## TaNbAsP (Cm, #8), +1.5% [010] uniaxial strain
DFT-PBEsol results
maximum distance from Ta to its first-shell neighbors: 2.625 angstrom
average transverse strain: -0.485 %

## Ta3VS10 (Pmm2), at 1 GPa
DFT-PBE results
maximum distance from Ta to its first-shell neighbors: 2.655 angstrom
relative change in volume ΔV/V0: -1.188 %

## Ta2Nb3C5 (Immm, #71), +1.5% [100] uniaxial strain
DFT-r2SCAN results
maximum distance from Ta to its first-shell neighbors: 2.248 angstrom
average transverse strain: -0.334 %

## Ta2Nb4AsP5 (Cm, #8), -2% [010] uniaxial strain
DFT-r2SCAN results
maximum distance from Ta to its first-shell neighbors: 2.607 angstrom
average transverse strain: 0.655 %

## ZrTi2TaVN5 (Imm2, #44)
DFT-PBE results
maximum distance from Ta to its first-shell neighbors: 2.179 angstrom

## Ta2W3N5 (Cm), -1.5% biaxial strain in the (010) plane
DFT-r2SCAN results
maximum distance from Ta to its first-shell neighbors: 2.201 angstrom
relative change in the (010) interplanar spacing: 1.046 %

## Ta2O5 (Pmm2), +0.8% biaxial strain in the (001) plane
DFT (LDA) results
maximum distance from Ta to its first-shell neighbors: 2.323 angstrom
relative change in the (001) interplanar spacing: -0.503 %

## Ta2NbVO10 (Pm), -0.75% uniaxial strain along [001]
DFT-PBE results
maximum distance from Ta to its first-shell neighbors: 2.238 angstrom
average transverse strain: 0.274 %

## Ta3NbO10 (Amm2, #38), under biaxial strain of -1.6% in the (001) plane
DFT-PBEsol results
maximum distance from Ta to its first-shell neighbors: 1.977 angstrom
relative change in the (001) interplanar spacing: 1.144 %

## HfTaTi2Si4 (Pmmm, #47)
DFT-PBEsol results
maximum distance from Ta to its first-shell neighbors: 2.869 angstrom

## TaMo3N4 (P2/m), +2.25% uniaxial strain along [001]
DFT-r2SCAN results
maximum distance from Ta to its first-shell neighbors: 2.210 angstrom
average transverse strain: -0.575 %